Calculated properties

[DD-PBE0 on HSE06 geometries] α-Al2O3, Sb substitutional on Al, charge -1, spin 1/2, about C3 symmetry, nucleus: Al with 6 O at 1.88 to 2.00 Å, 3.17 Å from the atom with the most spin: ²⁷Al nuclear quadrupole coupling constant (NQCC) = 2.63 MHz, Voronoi spin population of the atom = 0.025 electrons
[DD-PBE0 on HSE06 geometries] aluminum nitride AlN, antisite Al on the N sublattice, charge +3, spin 1/2, about C1 symmetry, nucleus: Al with 4 N at 1.87 to 1.91 Å, 4.68 Å from the atom with the most spin (remark: this charge is never the stable one): ²⁷Al nuclear quadrupole coupling constant (NQCC) = -3.69 MHz, Voronoi spin population of the atom = 0.010 electrons